## freestanding ZrO2 membrane with (110) faces and 12 cation layers, derived from the polar oIII polymorph (Pca2_1), polar axis c, bare
r2SCAN+rVV10 results
remark: not checked against measurements
⟨M–O⟩ bond length of 2-coordinated surface O atoms: 2.01 angstrom
average Bader charge of surface O_2c: -1.26 e
⟨M–O⟩ bond length of 3-coordinated surface O atoms: 2.12 angstrom
average Bader charge of surface O_3c: -1.32 e

## isolated slab with 4 metal-atom layers built from bulk P21/c HfO2 in the (110) orientation, bare
r2SCAN+rVV10 results
remark: not checked against measurements
⟨M–O⟩ bond length of 2-coordinated surface O atoms: 1.98 angstrom
average Bader charge of surface O_2c: -1.24 e
⟨M–O⟩ bond length of 3-coordinated surface O atoms: 2.10 angstrom
average Bader charge of surface O_3c: -1.31 e

## unsupported 16-cation-layer slab model of the rutile (P42/mnm) TiO2 (001) surface, bare
r2SCAN+rVV10 results
remark: not checked against measurements
⟨M–O⟩ bond length of 2-coordinated surface O atoms: 1.86 angstrom
average Bader charge of surface O_2c: -1.13 e

## freestanding (010)-oriented antipolar Pbca Hf0.5Zr0.5O2 thin film with a thickness of 6 cation layers, indexed on a 10.0 × 5.2 × 5.1 Å cell, Hf and Zr in alternate planes, with 2 H2O taken up on each face per 51 Å² cell
r2SCAN+rVV10 results
remark: not checked against measurements; sensitive to the arrangement of H
average M–O_2c bond length at the higher-vacuum-level surface: 1.98 angstrom
average Bader charge of O bonded to 2 cations at the surface with the higher vacuum level: -1.27 e
average M–O_3c bond length at the higher-vacuum-level surface: 2.11 angstrom
average Bader charge of O bonded to 3 cations at the surface with the higher vacuum level: -1.33 e
mean bond length of OH with 2 nearest-neighbour cations at the face of higher vacuum energy: 2.18 angstrom
average Bader charge of OH bonded to 2 cations on the surface with the higher vacuum level: -0.67 e

## isolated GeO2(100) slab of 6 cation planes built from the α-PbO2-like Pbcn phase, indexed on a 4.3 × 5.3 × 4.8 Å cell, bare
r2SCAN+rVV10 results
remark: not checked against measurements
⟨M–O⟩ bond length of 2-coordinated surface O atoms: 1.79 angstrom
average Bader charge of surface O_2c: -1.16 e
⟨M–O⟩ bond length of 3-coordinated surface O atoms: 1.89 angstrom
average Bader charge of surface O_3c: -1.29 e

## (001)-cut slab of θ-Al2O3 (C2/m) with 7 cationic layers and vacuum on both sides, indexed on a 11.8 × 2.9 × 5.6 Å cell, bare
r2SCAN+rVV10 results
remark: not checked against measurements
mean bond length of oxygen with 2 cation neighbours on the face of lower vacuum level E_vac: 1.71 angstrom
mean Bader partial charge of O with cation coordination number 2 at the lower-vacuum-level termination: -1.61 e
mean bond length of oxygen with 3 cation neighbours on the face of lower vacuum level E_vac: 1.79 angstrom
mean Bader partial charge of O with cation coordination number 3 at the lower-vacuum-level termination: -1.68 e